Compound; Space group; Functional; Remark; Formation energy per atom [eV atom⁻¹]
Ni2ScSb; P63/mmc; r2SCAN+rVV10; -; -0.62
GaPtCa; P-6m2; r²SCAN; -; -0.92
PtTiSe4; C2/m; SOGGA; doubtful: it includes the strain energy of another functional's geometry; -0.72
Cs2AgIrCl6; Fm-3m; r2SCAN+SOC; doubtful: it includes the strain energy of another functional's geometry; -1.38